{"compound": "In4Te3", "space_group": "R-3m", "system": "(10-11) surface, 3.7 Å film", "method": "DFT (PBEsol)", "work function φ [eV]": 4.4}
{"compound": "ScSbSe2Te", "space_group": "R3m", "system": "sheet, 1 layer", "method": "DFT-LDA", "remark": "doubtful", "ionization potential (IP) [eV]": 5.8}
{"compound": "(110)-oriented orthorhombic Hg₂K surface", "space_group": "Imma", "system": "10.8 Å thick film", "method": "DFT-LDA", "remark": "doubtful", "DOS near E_F (about ±0.2 eV) [states/eV per atom]": 0.476}
{"compound": "cubic AuCoCuIn", "space_group": "F4̄3m", "system": "Al substituting for Au, Al doping level: 25%", "method": "DFT-LDA", "remark": "doubtful", "total magnetic moment per cell [μ_B]": 0.002, "largest single-site spin moment (m_max) [μ_B]": 0.001, "spin polarisation in the vicinity of the Fermi level [%]": -7.99}
{"compound": "trigonal C₃Hf₂Ti", "space_group": "P3̄m1", "method": "r2SCAN meta-GGA", "volume [Å³/atom]": 12}
{"compound": "(0001)-oriented trigonal Ag₂Li surface", "space_group": "P3̄m1", "system": "20.5 Å thick film", "method": "PET-OMAD-S (machine-learned potential)", "surface energy σ [J/m^2]": 0.7}
{"compound": "monoclinic Hg₃Sn", "space_group": "C2/m", "method": "r2SCAN meta-GGA", "calculated E_gap [eV]": 0.0}
{"compound": "tetragonal O₆Sr₂TiZr", "space_group": "P4/m", "method": "TPSS", "remark": "doubtful: it includes the strain energy of another functional's geometry", "formation energy referenced to the P4/mbm phases of SrTiO₃ and SrZrO₃ [meV per atom]": 23.35}
{"compound": "(100)-oriented monoclinic CdMgO₃Zn surface", "space_group": "P2₁/m", "system": "16.4 Å thick film", "method": "DFT (PBEsol)", "work function φ [eV]": 5.0}
{"compound": "Ag₃Zn", "system": "film, in (111) orientation,, ca. 9 Å thick, outermost silver exchanged for tin", "method": "DFT (PBEsol)", "remark": "doubtful", "DOS near E_F (about ±0.2 eV) [states/eV per atom]": 0.299}
{"compound": "AlCl3", "space_group": "C2/m", "system": "sheet, 3 layers", "method": "PBE+D3(BJ)", "directionally averaged hole effective mass (harmonic mean) [m0]": 1.849}
{"compound": "rhombohedral ordered Ga₀.₅Al₀.₅P", "space_group": "R3m", "system": "neutral Al-on-Ga antisite defect, 28-atom cell, chemical potentials of the pure elements", "method": "PET-OMat-S (machine-learned potential)", "ΔE_f [eV]": -0.4}